First-principles data

Formula, Space group, Case, experiment, Functional, Remark, Electron work function [eV]
L12 AuCu3(311) surface, -, 4.5 Å film, -, r²SCAN, -, 4.71
Hf6ZnSn2, -, "(10-10) film, about 13 Å thick (on the ordered crystal's own axes), with Sb for the outermost Sn", -, DFT-LDA, -, 3.77
HfZrTa2Si2, -, "(100) film, about 8 Å thick, with V for the outermost Ta", -, r²SCAN, -, 4.17
AuCd-type NbPt(100) surface, -, 11.5 Å film, -, HSE, -, 4.68
Mg4Pd5Au(110) surface, P4/mmm, 4.5 Å film, -, HSE03, -, 4.16
Zn2VO4(100) surface, C2/m, 15.2 Å film, -, GGA-PBEsol, -, 4.45
TaIr5, Cmmm, "(100) surface, 5.8 Å film", -, r²SCAN, -, 5.10
Pt6NiZn2(010) surface, Fmmm, 11.2 Å film, -, r²SCAN, doubtful, 5.52
YGeS(101) surface, P4/nmm, 13.7 Å film, -, HSE, doubtful, 4.21
V3W(001) surface, Cmcm, 8.5 Å film, -, DFT-LDA, -, 4.62
Ag3CuAl2, -, "thin (110)-oriented layer, about 9 Å thick (on the ordered crystal's own axes)", -, r²SCAN, -, 4.48
Sc4Ru2ZnGa(11-20) surface, R-3m, 6.9 Å film, -, HSE, -, 3.89
WPt2Ge3(110) surface, Pmc21, 10.1 Å film, -, r²SCAN, -, 4.81
MgOsO4(010) surface, Cmmm, 16.2 Å film, -, r²SCAN+D3(BJ), -, 5.92
AlB2-type TiB2, P6/mmm, "(10-11) surface, 8.1 Å film", TiB2 (P6/mmm): work function = 4.19 eV, GGA-PBEsol, -, 4.64
chromium disilicide(010) surface, Fddd, 9.5 Å film, CrSi2 (P6222): work function = 3.78 eV, GGA-PBEsol, -, 4.82